Simulation summary

Al₅V₂ (100) (P4/mbm), 13.4 Å thick / revPBE / theoretical band gap: 0.00 eV
delafossite CuRhO2 (R-3m), Pb substituting for Rh, 1 in 7 / GGA-PBEsol / lattice constant a: 3.137 Å / lattice constant c: 17.09 Å / mean distance from the doped site to its 6 nearest neighbours: 2.355 Å / change in volume per atom: 5.216 %
FeCo2Pt3 (C2/m), (010) surface, 7.6 Å film / WC (remark: doubtful: it includes the strain energy of another functional's geometry) / surface energy: 2.71 J/m2
manganese phosphide (MnP) (Pnma), neutral vacant Mn site (Va_Mn), 32-site supercell, μ_P at the P-rich limit / r²SCAN (remark: doubtful: it includes the strain energy of another functional's geometry) / formation energy: 0.71 eV
chalcopyrite ZnGeP2 (I-42d), (110) surface, 9.7 Å film / r²SCAN+D3(BJ) (remark: doubtful: it includes the strain energy of another functional's geometry) / surface energy: 1.05 J/m2
CdMg₅O₆ (100) (C2/m), 9.2 Å thick / r²SCAN (remark: doubtful: it includes the strain energy of another functional's geometry) / surface energy: 2.47 J/m2
AlScYN₃ (112̄0) (P3m1), 9.5 Å thick / r²SCAN / electron affinity: 1.92 eV
6H-zinc sulphide, neutral Zn-on-S antisite (Zn_S) (site 1 of 3), supercell of 36 atoms / GGA-PBEsol / mean outward shift of the defect site's first shell of neighbours: 0.123 Å / largest shift of a host atom: 0.192 Å